Calculated properties

At the DFT (r2SCAN) level, Y₁₂MgFe₆ (Im-3) shows a principal component of the electric field gradient at the yttrium site of -5.61 ×10²¹ V/m², an Y-site field-gradient asymmetry parameter of 0.07, a principal component of the electric field gradient at the magnesium site of 0.00 ×10²¹ V/m², a principal component of the electric field gradient at the iron site of -4.72 ×10²¹ V/m² and a Fe-site field-gradient asymmetry parameter of 0.46.